Calculated properties

compound, system, method, remark, Bader charge of the reacting H atom at the transition state [e], Bader charge of the reacting Hf atom at the transition state [e]
amorphous HfO2 with 6.7 OH/nm², "reaction [C6H5N]H* + Hf(NMe2)4 → [C6H5N]Hf(NMe2)3* + HNMe2 (Hf(NMe2)4 = tetrakis(dimethylamido)hafnium) at a full inhibitor layer of aniline (bound by aniline + OH* → C6H6N* + H2O; 4.2 per nm²), less one molecule per cell,, simulation cell cross-section 1.19 nm²", r2SCAN+rVV10, one patch of a glass that a learned potential made, 0.49, 2.39